Computed values

## amorphous In-Ga oxide (In:Ga = 1:2), O atom (bonded to 2 In and 2 Ga; 3.45 Å from the defect) at an O vacancy holding two H (charge 0; as two H on metals; the missing O was bonded to 3 Ga; nearest metals Ga at 1.9 Å, Ga at 2.3 Å, Ga at 2.7 Å, Ga at 3.0 Å and Ga at 3.3 Å)
HSE06 on r²SCAN geometries results
remark: such values missed their lab check; a learned potential made the glass; includes a lasting rearrangement of the glass
¹⁷O QCC (C_Q): 2.51 MHz

## amorphous Ga-Zn oxide (Ga:Zn = 5:1), O atom (bonded to 3 Ga and 1 Zn at 1.87 to 2.06 Å), defect-free, quenched sample 5
LAK on r²SCAN geometries results
remark: such values missed their lab check; a learned potential made the glass
¹⁷O QCC (C_Q): -2.58 MHz

## amorphous In-Ga-Zn oxide (In:Ga:Zn = 1:3:6), O atom (neighbours Ga at 1.80 Å (which has 4 O), Zn at 1.90 Å (4 O), Zn at 1.97 Å (5 O); 3.32 Å from the defect) at an O vacancy holding one H (charge +1; as H on metal; the missing O was bonded to 1 Ga and 3 Zn; nearest metals Zn at 1.6 Å, Ga at 2.3 Å, Zn at 2.5 Å, Ga at 3.0 Å and Zn at 3.2 Å)
r2SCAN results
remark: such values missed their lab check; a learned potential made the glass
¹⁷O QCC (C_Q): 5.55 MHz
asymmetry ηQ of the quadrupole coupling tensor: 0.14

## amorphous oxide of In and Zn in the atomic ratio 5:1, O atom (bonded to 3 In and 1 Zn; 3.93 Å from the defect) at interstitial H (charge -1; as a hydroxyl; nearest metals Zn at 2.4 Å, In at 2.6 Å, In at 2.6 Å, In at 2.7 Å and In at 2.9 Å)
r2SCAN results
remark: such values missed their lab check; a learned potential made the glass; metals trap two of the electrons, and in HSE06 such forms are almost never as stable as charge +1; includes a lasting rearrangement of the glass
¹⁷O QCC (C_Q): -2.20 MHz
asymmetry ηQ of the quadrupole coupling tensor: 0.73

## amorphous oxide of In and Ga in the atomic ratio 1:1, O atom (bonded to 3 In and 1 Ga; 3.20 Å from the defect) at interstitial H (charge +1; as a hydroxyl; nearest metals Ga at 2.4 Å, Ga at 2.5 Å, In at 2.6 Å, In at 2.6 Å and In at 2.7 Å)
LAK on r²SCAN geometries results
remark: such values missed their lab check; a learned potential made the glass
¹⁷O QCC (C_Q): -3.12 MHz

## amorphous oxide of In and Zn in the atomic ratio 2:1, O atom (neighbours Zn at 2.17 Å (which has 5 O), In at 2.27 Å (5 O), In at 2.28 Å (5 O), In at 2.30 Å (5 O), In at 2.31 Å (6 O); 2.33 Å from the defect) at an O vacancy (charge 0; the missing O was bonded to 3 In; nearest metals In at 1.7 Å, In at 2.3 Å, In at 2.5 Å, In at 3.0 Å and In at 3.2 Å)
LAK on r²SCAN geometries results
remark: such values missed their lab check; a learned potential made the glass; the structure isn't a minimum in HSE06
¹⁷O QCC (C_Q): 1.67 MHz
asymmetry ηQ of the quadrupole coupling tensor: 0.85

## non-crystalline In–Ga–Zn oxide with [In]:[Ga]:[Zn] = 3:2:1, O atom (bonded to 2 In, 1 Ga and 1 Zn; 3.57 Å from the defect) at an O vacancy holding one H (charge +1; as H on metal; the missing O was bonded to 1 In, 2 Ga and 1 Zn; nearest metals Ga at 1.9 Å, In at 2.4 Å, Zn at 2.5 Å, Ga at 2.6 Å and Ga at 3.5 Å)
HSE06 on r²SCAN geometries results
remark: such values missed their lab check; a learned potential made the glass; the sign means little, as η is near 1
¹⁷O QCC (C_Q): 2.34 MHz

## non-crystalline In–Ga–Zn oxide with [In]:[Ga]:[Zn] = 2:3:1, O atom (bonded to 1 In and 2 Ga at 1.88 to 2.19 Å), melt-quench model no. 4, without defects
r²SCAN with semicore states results
remark: such values missed their lab check; a learned potential made the glass
¹⁷O QCC (C_Q): 6.13 MHz

## amorphous oxide of Ga and Zn in the atomic ratio 2:1, O atom (neighbours Ga at 1.90 Å (which has 4 O), Ga at 1.90 Å (4 O), Ga at 1.95 Å (4 O); 2.37 Å from the defect) at an O vacancy (charge +2; the missing O was bonded to 2 Ga and 2 Zn; nearest metals Ga at 2.2 Å, Zn at 2.4 Å, Ga at 2.4 Å, Zn at 2.7 Å and Zn at 2.8 Å)
LAK on r²SCAN geometries results
remark: such values missed their lab check; a learned potential made the glass
¹⁷O QCC (C_Q): 6.97 MHz
asymmetry ηQ of the quadrupole coupling tensor: 0.29

## non-crystalline In–Ga–Zn oxide with [In]:[Ga]:[Zn] = 2:1:1, O atom (bonded to 3 In and 1 Ga; 2.57 Å from the defect) at an O vacancy holding two H (charge 0; as two H on metals; the missing O was bonded to 3 In; nearest metals In at 1.9 Å, In at 2.1 Å, In at 2.3 Å, In at 3.1 Å and Ga at 3.4 Å)
HSE06 on r²SCAN geometries results
remark: such values missed their lab check; a learned potential made the glass
¹⁷O QCC (C_Q): 2.19 MHz

## non-crystalline In–Ga–Zn oxide with [In]:[Ga]:[Zn] = 2:1:2, O atom (bonded to 2 In, 1 Ga and 1 Zn; 3.42 Å from the defect) at interstitial H (charge -1; as H on metal; nearest metals Zn at 1.6 Å, In at 1.9 Å, Ga at 3.4 Å, Zn at 3.5 Å and Zn at 3.5 Å)
r2SCAN results
remark: such values missed their lab check; a learned potential made the glass; usually not the lowest form at this charge; the sign means little, as η is near 1
¹⁷O QCC (C_Q): -1.83 MHz
asymmetry ηQ of the quadrupole coupling tensor: 0.95

## amorphous oxide of Ga and Zn in the atomic ratio 1:5, O atom (bonded to 1 Ga and 3 Zn at 1.92 to 2.13 Å), melt-quench model no. 5, without defects
LAK on r²SCAN geometries results
remark: such values missed their lab check; a learned potential made the glass; the sign means little, as η is near 1
¹⁷O QCC (C_Q): -3.77 MHz

## amorphous oxide of In and Zn in the atomic ratio 1:3, O atom (bonded to 1 In and 3 Zn at 2.00 to 2.15 Å), melt-quench model no. 7, without defects
LAK on r²SCAN geometries results
remark: such values missed their lab check; a learned potential made the glass
¹⁷O QCC (C_Q): 3.23 MHz

## amorphous In-Ga-Zn oxide (In:Ga:Zn = 1:1:4), O atom (bonded to 1 In, 1 Ga and 2 Zn at 1.89 to 2.14 Å), defect-free, quenched sample 5
r²SCAN with semicore states results
remark: such values missed their lab check; a learned potential made the glass
¹⁷O QCC (C_Q): 3.77 MHz

## non-crystalline In–Ga–Zn oxide with [In]:[Ga]:[Zn] = 1:4:1, O atom (bonded to 1 Ga and 2 Zn; 3.69 Å from the defect) at an O vacancy holding two H (charge +2; as one H on metal and a hydroxyl; the missing O was bonded to 3 Ga and 1 Zn; nearest metals Ga at 1.8 Å, Ga at 2.0 Å, Ga at 2.4 Å, Zn at 2.7 Å and Ga at 3.5 Å)
HSE06 on r²SCAN geometries results
remark: such values missed their lab check; a learned potential made the glass
¹⁷O QCC (C_Q): 5.56 MHz

## amorphous oxide of Ga and Zn in the atomic ratio 1:2, O atom (bonded to 1 Ga and 3 Zn; 3.26 Å from the defect) at interstitial H (charge -1; as H on metal; nearest metals Zn at 1.6 Å, Ga at 2.9 Å, Zn at 3.0 Å, Zn at 3.2 Å and Ga at 3.4 Å)
r2SCAN results
remark: such values missed their lab check; a learned potential made the glass; usually not the lowest form at this charge
¹⁷O QCC (C_Q): 3.09 MHz
asymmetry ηQ of the quadrupole coupling tensor: 0.26

## non-crystalline In–Ga–Zn oxide with [In]:[Ga]:[Zn] = 2:1:3, O atom (bonded to 1 In and 3 Zn at 1.99 to 2.16 Å), melt-quench model no. 6, without defects
r²SCAN with semicore states results
remark: such values missed their lab check; a learned potential made the glass
¹⁷O QCC (C_Q): 2.88 MHz

## amorphous oxide of In and Ga in the atomic ratio 1:5, O atom (bonded to 3 Ga; 2.43 Å from the defect) at interstitial H (charge -1; as H on metal; nearest metals Ga at 1.6 Å, Ga at 2.3 Å, Ga at 2.4 Å, Ga at 2.8 Å and Ga at 3.0 Å)
HSE06 on r²SCAN geometries results
remark: such values missed their lab check; a learned potential made the glass; usually not the lowest form at this charge
¹⁷O QCC (C_Q): 5.92 MHz

## amorphous oxide of In and Ga in the atomic ratio 3:1, O atom (bonded to 3 In and 1 Ga; 3.51 Å from the defect) at interstitial H (charge -1; as a hydroxyl; nearest metals Ga at 2.3 Å, In at 2.6 Å, In at 2.8 Å, Ga at 3.0 Å and In at 3.3 Å)
r2SCAN results
remark: such values missed their lab check; a learned potential made the glass; the structure isn't a minimum in HSE06; it may ionize in a larger cell; metals trap two of the electrons, and in HSE06 such forms are almost never as stable as charge +1; includes a lasting rearrangement of the glass
¹⁷O QCC (C_Q): -3.24 MHz
asymmetry ηQ of the quadrupole coupling tensor: 0.72

## amorphous Ga-Zn oxide (Ga:Zn = 1:1), O atom (bonded to 1 Ga and 2 Zn; 3.00 Å from the defect) at an O vacancy holding one H (charge +1; as H on metal; the missing O was bonded to 2 Ga and 1 Zn; nearest metals Ga at 1.5 Å, Ga at 2.1 Å, Zn at 2.3 Å, Ga at 3.3 Å and Ga at 3.4 Å)
LAK on r²SCAN geometries results
remark: such values missed their lab check; a learned potential made the glass; the sign means little, as η is near 1
¹⁷O QCC (C_Q): 4.03 MHz

## Ga2O3 in the amorphous phase, O atom (bonded to 3 Ga; 2.62 Å from the defect) at an O vacancy (charge 0; the missing O was bonded to 3 Ga; nearest metals Ga at 1.4 Å, Ga at 1.5 Å, Ga at 2.3 Å, Ga at 3.3 Å and Ga at 3.3 Å)
LAK on r²SCAN geometries results
remark: such values missed their lab check; a learned potential made the glass
¹⁷O QCC (C_Q): 5.03 MHz

## amorphous oxide of In and Ga in the atomic ratio 2:1, O atom (bonded to 2 In and 2 Ga at 1.94 to 2.36 Å), melt-quench model no. 4, without defects
LAK on r²SCAN geometries results
remark: such values missed their lab check; a learned potential made the glass; the sign means little, as η is near 1
¹⁷O QCC (C_Q): 2.49 MHz

## non-crystalline In–Ga–Zn oxide with [In]:[Ga]:[Zn] = 4:1:1, O atom (bonded to 3 In and 1 Zn at 2.04 to 2.27 Å), melt-quench model no. 7, without defects
r²SCAN with semicore states results
remark: such values missed their lab check; a learned potential made the glass
¹⁷O QCC (C_Q): 1.97 MHz

## amorphous In-Zn oxide (In:Zn = 1:5), O atom (bonded to 4 Zn; 2.84 Å from the defect) at an O vacancy (charge +2; the missing O was bonded to 1 In and 3 Zn; nearest metals Zn at 2.4 Å, Zn at 2.5 Å, Zn at 2.7 Å, Zn at 3.1 Å and In at 3.1 Å)
HSE06 on r²SCAN geometries results
remark: such values missed their lab check; a learned potential made the glass; includes a lasting rearrangement of the glass
¹⁷O QCC (C_Q): -2.77 MHz

## a-InGaZnO4 model prepared by cooling at 270 K/ps, O atom (bonded to 1 In and 2 Zn; 3.77 Å from the defect) at two interstitial H from a split H2 (charge 0; as one H on metal and a hydroxyl; the metals nearest to either H are Zn at 1.7 Å, In at 2.1 Å, Zn at 2.5 Å, Zn at 2.5 Å and In at 2.7 Å)
r2SCAN results
remark: such values missed their lab check; a learned potential made the glass
¹⁷O QCC (C_Q): -3.09 MHz
asymmetry ηQ of the quadrupole coupling tensor: 0.89

## non-crystalline In–Ga–Zn oxide with [In]:[Ga]:[Zn] = 1:2:1, O atom (neighbours Ga at 1.80 Å (which has 4 O), Ga at 1.97 Å (5 O), Zn at 2.03 Å (4 O), Zn at 2.49 Å (5 O); 2.17 Å from the defect) at an O vacancy (charge +2; the missing O was bonded to 2 Ga and 2 Zn; nearest metals Ga at 2.1 Å, Zn at 2.2 Å, Zn at 2.5 Å, Ga at 2.6 Å and Ga at 3.4 Å)
HSE06 on r²SCAN geometries results
remark: such values missed their lab check; a learned potential made the glass
¹⁷O QCC (C_Q): 4.38 MHz
asymmetry ηQ of the quadrupole coupling tensor: 0.60

## non-crystalline In–Ga–Zn oxide with [In]:[Ga]:[Zn] = 1:1:2, O atom (bonded to 1 In, 1 Ga and 1 Zn; to 1 In, 1 Ga and 2 Zn without the defect; 1.81 Å from the defect) at interstitial H (charge -1; as a hydroxyl; nearest metals Zn at 2.5 Å, Zn at 2.5 Å, Zn at 2.7 Å, Ga at 2.8 Å and In at 3.1 Å)
r2SCAN results
remark: such values missed their lab check; a learned potential made the glass; it may ionize in a larger cell; metals trap two of the electrons, and in HSE06 such forms are almost never as stable as charge +1; includes a lasting rearrangement of the glass
¹⁷O QCC (C_Q): 3.79 MHz
asymmetry ηQ of the quadrupole coupling tensor: 0.59

## amorphous In-Ga-Zn oxide (In:Ga:Zn = 10:1:1), O atom (bonded to 3 In at 2.05 to 2.19 Å), defect-free, quenched sample 6
LAK on r²SCAN geometries results
remark: such values missed their lab check; a learned potential made the glass
¹⁷O QCC (C_Q): 3.20 MHz

## amorphous oxide of In and Zn in the atomic ratio 1:2, O atom (bonded to 3 In and 1 Zn; to 3 In and 2 Zn without the defect; 3.13 Å from the defect) at an O vacancy (charge 0; the missing O was bonded to 2 In and 2 Zn; nearest metals Zn at 2.1 Å, Zn at 2.2 Å, In at 2.3 Å, In at 2.6 Å and Zn at 3.3 Å)
LAK on r²SCAN geometries results
remark: such values missed their lab check; a learned potential made the glass
¹⁷O QCC (C_Q): -1.47 MHz

## amorphous In2O3, O atom (bonded to 4 In at 2.09 to 2.31 Å), defect-free, quenched sample 7
LAK on r²SCAN geometries results
remark: such values missed their lab check; a learned potential made the glass
¹⁷O QCC (C_Q): 2.94 MHz

## non-crystalline In–Ga–Zn oxide with [In]:[Ga]:[Zn] = 1:3:2, O atom (bonded to 1 Ga and 2 Zn; 3.98 Å from the defect) at an O vacancy holding one H (charge -1; as H on metal; the missing O was bonded to 2 Ga and 1 Zn; nearest metals Ga at 1.5 Å, Ga at 1.6 Å, Zn at 2.0 Å, Ga at 3.5 Å and Zn at 3.5 Å)
LAK on r²SCAN geometries results
remark: such values missed their lab check; a learned potential made the glass; metals trap two of the electrons, and in HSE06 such forms are almost never as stable as charge +1
¹⁷O QCC (C_Q): -3.12 MHz

## non-crystalline In–Ga–Zn oxide with [In]:[Ga]:[Zn] = 3:1:1, O atom (bonded to 3 In; 2.96 Å from the defect) at interstitial H (charge -1; as H on metal; nearest metals In at 1.8 Å, In at 2.0 Å, Ga at 3.2 Å, Zn at 3.3 Å and Ga at 3.5 Å)
HSE06 on r²SCAN geometries results
remark: such values missed their lab check; a learned potential made the glass; usually not the lowest form at this charge
¹⁷O QCC (C_Q): 6.25 MHz